Simulation summary

r2SCAN predicts that orthorhombic SrPdF4 in Fddd has an electron density of states mass of 12 m_e, an effective density of conduction states at 300 K of 1e+21 per cm³, a distance to the next conduction band of 0.00 eV, a hole mass of 10 m_e, a hole density of states mass of 13 m_e and an effective density of valence states at 300 K of 1.2e+21 per cm³.
r2SCAN+U predicts that triclinic Ca2FeTeO6 in P-1 has a nearest neighbours (Te–O) of 1.92 Å, a nearest neighbours (Fe–O) of 2.02 Å and a nearest neighbours (Ca–O) of 2.30 Å.
r2SCAN+U predicts that cubic Rb2GaCrF6 in Fm-3m has a theoretical band gap of 3.5 eV.
r2SCAN gives tetragonal ZrTi5Co4 in P4/mmm an absorption of a small sphere in water (400 to 700 nm) of 9.7 μm²/μm³ and an absorption of a small sphere in water (700 to 1350 nm) of 5.6 μm²/μm³.
r2SCAN predicts that La4Pd3Au in Pmm2 has an interband ε2 (3 eV) of 11 and an interband ε2 (5 eV) of 6.8.
r2SCAN gives tetragonal La2PdAu3Ga4 in P-4m2 an interband ε2 (3 eV) of 7.5 and an interband ε2 (5 eV) of 7.5.
r2SCAN+U gives SmMn(SeO3)2Cl in P-1 an effective density of valence states at 300 K of 4.2e+20 per cm³, a distance to the next valence band of its spin of 0.00 eV and a distance to the valence top of the other spin of 0.92 eV.
r2SCAN gives tetragonal Ca2MgPd3Al4 in P-4m2 a mean Bader basin volume (Ca) of 14.2 Å³, a mean Bader basin volume (Mg) of 7.0 Å³, a mean Bader basin volume (Pd) of 33.4 Å³ and a mean Bader basin volume (Al) of 15.2 Å³.
r2SCAN+rVV10 gives triclinic C17H11N5O2 in P-1 a distance to the next valence band of 0.20 eV.
HSE06 predicts that trigonal SnF2 (stannous fluoride) in P-3m1 has a theoretical least direct gap of 4.49 eV, a theoretical band gap with spin-orbit coupling of 4.00 eV and a theoretical least direct gap with spin-orbit coupling of 4.46 eV.
r2SCAN+rVV10 gives Y2Sc3Sb2 in C2/m an electrons per atom (filled shells, Sb 5p) of 3.9 and a band centre from the Fermi level (filled shells, Sb 5p) of -3.39 eV.
r2SCAN predicts that monoclinic Mn3P4 in C2/m has a states at the Fermi level per eV per atom of its element (Mn 3d) of 0.45 and a states at the Fermi level per eV per atom of its element (P 3p) of 0.15.
r2SCAN gives tetragonal Sr2Pd3PtAs4 in P-4m2 a states at the Fermi level of 0.48 per eV per atom.
r2SCAN+rVV10 predicts that C10H8CdN6S2 in Cmce has an electron mass within layers of 1.8 m_e, an electron density of states mass of 4.3 m_e, an effective density of conduction states at 300 K of 2.2e+20 per cm³, a distance to the next conduction band of 0.03 eV, a hole mass of 4.6 m_e and a hole mass within layers of 3.9 m_e.
r2SCAN+U+rVV10 predicts that monoclinic FrKMnCl4 in P21/m has an electron mass (at 16° from [10−1]) of 0.51 m_e and an electron mass (across that direction) of 0.44 m_e.
HSE06 predicts that orthorhombic C10H8ClN in Pca21 has a theoretical least direct gap of 3.83 eV and a theoretical band gap with spin-orbit coupling of 3.83 eV.